L21 SnTiRu2 | r²SCAN | bulk elastic modulus 225 GPa
VFeNiRh in Pmmm | r²SCAN | bulk elastic modulus 202 GPa
ZnAg2Ba4 in I4/mmm, tetragonal | r²SCAN | bulk elastic modulus 20 GPa
Ti2Pd2Zn3 in C2/m | r²SCAN | bulk elastic modulus 127 GPa